CoAuTe4 [P2/m]; DFT (r2SCAN); calculated density: 8.07 g/cc; E_hull (compound itself excluded from the hull): -2 meV/atom; cohesive energy Ec: 3.00 eV/atom; DOS at the Fermi level: 0.20 per eV per atom
GaScF6 [R-3, No. 148]; DFT (PBE); calculated density: 3.19 g/cc; cohesive energy Ec: 5.00 eV/atom
A15 AlV3; DFT (PBE); calculated density: 5.38 g/cc; E_hull (compound itself excluded from the hull): 6 meV/atom; cohesive energy Ec: 5.03 eV/atom; DOS at the Fermi level: 1.95 per eV per atom
NaCo3O6 [C2/m]; r2SCAN+U; calculated density: 4.32 g/cc; E_hull (compound itself excluded from the hull): 36 meV/atom
La2PdTe3 [P3m1]; DFT (PBE); calculated density: 5.71 g/cc; E_hull (compound itself excluded from the hull): 55 meV/atom; cohesive energy Ec: 4.54 eV/atom
VYbErO4 [P-42_1m, No. 113]; r2SCAN+U; calculated density: 8.77 g/cc; E_hull (compound itself excluded from the hull): 87 meV/atom; DOS at the Fermi level: 0.68 per eV per atom
Ga5PtHf [P4/mmm, No. 123]; DFT (r2SCAN); calculated density: 9.96 g/cc; E_hull (compound itself excluded from the hull): 80 meV/atom; cohesive energy Ec: 4.17 eV/atom; DOS at the Fermi level: 0.36 per eV per atom
TiThCl8 [C2, No. 5]; r2SCAN+rVV10; calculated density: 3.32 g/cc; E_hull (compound itself excluded from the hull): 78 meV/atom; cohesive energy Ec: 4.34 eV/atom
Ru2La2I [P-6m2, No. 187]; r2SCAN+rVV10; calculated density: 7.02 g/cc; E_hull (compound itself excluded from the hull): 8 meV/atom; cohesive energy Ec: 5.34 eV/atom; DOS at the Fermi level: 0.45 per eV per atom
V2CrMgO6 [R3, No. 146]; DFT (r2SCAN); calculated density: 4.64 g/cc; cohesive energy Ec: 5.81 eV/atom
ReV2Br8 [P2, No. 3]; r2SCAN+U; calculated density: 4.96 g/cc
Pt2Eu2O7 [Fd-3m, No. 227]; r2SCAN+rVV10; calculated density: 9.89 g/cc; E_hull (compound itself excluded from the hull): -149 meV/atom; cohesive energy Ec: 5.34 eV/atom; DOS at the Fermi level: 0.41 per eV per atom